Computed values

We ran HSE03 on La2AsN (space group P4/mmm) and found that its computed E_gap is 0.00 eV. When a (110) slab of vanadium (V) (space group Im-3m, cubic) (10.6 Å film) is calculated with WC, the computed E_gap is 0.00 eV. Experiment gives bulk V (Im-3m) a band gap of 0 eV (a metal, no gap).